Computed values

- reaction N2H4* → 2 NH2* on Rh(211) precovered with 1.7 hfac per nm², 1.78 nm² cell, hfac: hexafluoroacetylacetonate: harmonic transition-state theory on r²SCAN+rVV10//rev-vdW-DF2 (remark: the same calculation in rev-vdW-DF2 missed its lab check on clean surfaces' barriers; the layer rearranges into a higher form than its reference, and a lower one may exist; the layer has a lower arrangement that the search missed; the search may have missed a lower arrangement of the layer; the slab's lower magnetic state isn't used) log10 of the forward rate constant in s⁻¹ (200 °C) 7.0, log10 of the forward rate constant in s⁻¹ (300 °C) 8.3, log10 of the forward rate constant in s⁻¹ (400 °C) 9.1